Computed values

Mg2CdGa2Sb2Se3 in Imm2 | DFT (r2SCAN) | V/N: 28.1 A^3/atom
Ni11O18 in C2/m | r²SCAN+U | V/N: 10.2 A^3/atom
CaNi3O6 in Cmmm | DFT (r2SCAN) | V/N: 9.7 A^3/atom
Zn2Ga2O5 in Cm | DFT (r2SCAN) | V/N: 13.3 A^3/atom